Simulation summary

Task: estimate the DFT-r2SCAN result for Cs2RbTlCl4 in I4/mmm, No. 139 (remark: doubtful: the cell and its end members may not have kept one structure).
Answer: formation energy referenced to the I4/mmm phases of Rb3TlCl4 and Cs3TlCl4 12.11 meV per atom